DFT results

## perovskite-type SrZrO3/BaZrO3 superlattice with (111) interfaces, period of 1 + 1 cation planes, relaxed to zero stress
LDA results
remark: not checked against measurements
total energy relative to the perovskite end members (0.5 SrZrO3 + 0.5 BaZrO3): 55.5 meV per formula unit